Calculated properties

When Be$_5$Se$_2$Te$_3$ in No. 119 is calculated with DFT-r2SCAN, the CBM effective mass is 0.41 m0. We ran DFT (LDA) on Sn$_3$S$_3$Se$_2$Te in No. 146 (remark: doubtful: the gap is so narrow that the bands may be inverted) and found that its CBM effective mass is 0.24 m0.